crystal; space group; functional; remark; E_mix (ref. ZrRuFeSn and ZrOsFeSn, both P-43m) [meV/atom]
Zr2RuOsFe2Sn2; P-42m; OFR2; doubtful: it includes the strain energy of another functional's geometry; -1.325
Zr4RuOs3Fe4Sn4; P-43m; OFR2; doubtful: it includes the strain energy of another functional's geometry; -2.159